Q: What does PET-OMat-S (machine-learned potential) give for Pt2Ni2GeSi3 (Pm)?
A: The heat of formation is -0.5 eV per atom.

Task: estimate the DFT (PBE) result for HfTiS4 (I-4m2).
Answer: heat of formation -1.3 eV per atom

Task: estimate the r2SCAN+SOC result for AuSi4 (Ccce) (remark: doubtful: it includes the strain energy of another functional's geometry).
Answer: heat of formation 0.4 eV per atom

Task: estimate the MACE-MPA-0+D3(BJ) (machine-learned potential) result for the indium aluminum oxide InAlO3 (R3c, rhombohedral).
Answer: heat of formation -2.5 eV per atom

Q: What does r2SCAN meta-GGA give for the calcium titanium niobium oxide Ca2TiNbO6 (P4/mmm, tetragonal) (remark: doubtful: it includes the strain energy of another functional's geometry)?
A: The heat of formation is -3.2 eV per atom.

Q: What does DFT (PBEsol) give for Ca3SiTe (P-6m2, hexagonal)?
A: The heat of formation is -0.8 eV per atom.

Task: estimate the PW91 result for CuInF4 (Cmmm) (remark: doubtful: it includes the strain energy of another functional's geometry).
Answer: heat of formation -2.0 eV per atom

Q: What does WC give for the tungsten titanium vanadium oxide WTi2VO8 (Cmm2, orthorhombic) (remark: doubtful: it includes the strain energy of another functional's geometry)?
A: The heat of formation is -2.6 eV per atom.

Q: What does DFT (PBE) give for Li2Mg4CoAu (R-3m) (remark: doubtful: it includes the strain energy of another functional's geometry)?
A: The heat of formation is -0.2 eV per atom.

Q: What does DFT (PBEsol) give for Al2NAs (Cm, monoclinic)?
A: The heat of formation is -0.6 eV per atom.

Q: What does DFT (PBE) give for PtCu intermetallic (Amm2, orthorhombic) (remark: doubtful: it includes the strain energy of another functional's geometry)?
A: The heat of formation is 0.1 eV per atom.

Task: estimate the SevenNet-l3i5 (machine-learned potential) result for the scandium yttrium aluminum oxide Sc2YAl3O9 (Cmmm, orthorhombic).
Answer: heat of formation -3.0 eV per atom

Task: estimate the WC result for the titanium vanadium oxide Ti3VO8 (C2/m, monoclinic) (remark: doubtful: it includes the strain energy of another functional's geometry).
Answer: heat of formation -2.9 eV per atom

Task: estimate the DFT (PBEsol) result for the hafnium zirconium vanadium nitride HfZrVN3 (I4mm, tetragonal).
Answer: heat of formation -1.7 eV per atom

Q: What does DFT-LDA give for Ta2O5 (tantalum(V) oxide) (Cmmm, orthorhombic) (remark: doubtful: it includes the strain energy of another functional's geometry)?
A: The heat of formation is -3.2 eV per atom.
Experimentally, Ta2O5 (phase not stated) has a formation enthalpy of -2091.6 kJ/mol (298 K).

Q: What does SevenNet-l3i5 (machine-learned potential) give for the zinc copper gallium oxide Zn4CuGaO6 (P2/m, monoclinic)?
A: The heat of formation is -1.2 eV per atom.

Task: estimate the SCAN result for SrHfCO (P3m1, trigonal) (remark: doubtful: it includes the strain energy of another functional's geometry).
Answer: heat of formation -1.7 eV per atom

Q: What does PET-MAD-S 1.6 (machine-learned potential) give for ordered HgS0.25Se0.25Te0.5 (Cm, monoclinic)?
A: The heat of formation is -0.2 eV per atom.

Q: What does r2SCAN meta-GGA give for Sn2AlBiO6 (Fm-3m)?
A: The heat of formation is -1.4 eV per atom.

Q: What does PET-OMAD-S (machine-learned potential) give for AsSb3Se3Te3 (Cm, monoclinic) (remark: doubtful: it includes the strain energy of another functional's geometry)?
A: The heat of formation is -0.1 eV per atom.

Q: What does SevenNet-0 (machine-learned potential) give for Sr2SbNbO6 (Pmm2, orthorhombic)?
A: The heat of formation is -2.4 eV per atom.

Task: estimate the MACE-MPA-0 (machine-learned potential) result for the scandium copper chromium sulfide ScCuCr2S4 (P4/mmm, tetragonal).
Answer: heat of formation -0.5 eV per atom

Q: What does MACE-MPA-0+D3(BJ) (machine-learned potential) give for AuSO3 (P2_1/m, monoclinic)?
A: The heat of formation is -0.6 eV per atom.

Q: What does DFT (PBE) give for the platinum nickel carbide PtNiC (Fdd2, orthorhombic)?
A: The heat of formation is 0.4 eV per atom.